Calculated properties

GFN1-xTB (tight binding) run on fcc Pt finished: elastic constant C11 = 198.0 GPa, elastic constant C12 = 191.1 GPa, elastic constant C44 = -23.10 GPa [experimental value: C11 346.7 GPa (fcc, 298 K), C12 251 GPa (cubic, single crystal, 298 K), C44 76.5 GPa (fcc)]